Task: estimate the r2SCAN+rVV10 result for single Sb atom on free-standing monolayer 1H-MoS$_{2}$ with one S of the top layer substituted by O (adsorbed from above, 81-atom sheet supercell).
Answer: HOMO energy relative to the vacuum level on the atom's side -5.44 eV and LUMO energy relative to the vacuum level on the atom's side -4.43 eV

Task: estimate the PBEsol ΔSCF on r2SCAN+rVV10 geometries result for an N atom (bonded to 2 C and Sn; one of 2 alike) of intact adsorbed Sn(NMe2)4 on bare Ir(111) slab (coverage 0.98 × 10¹⁴ cm⁻²) (remark: not checked against measurements; partly dissociated, with a bond stretched by over 18%; at best metastable, as a reacted form is lower).
Answer: vacuum-referenced N 1s binding-energy shift (using the adsorbate-free surface work function) relative to N bonded to 2 C and Sn in gaseous Sn(NMe2)4 -0.67 eV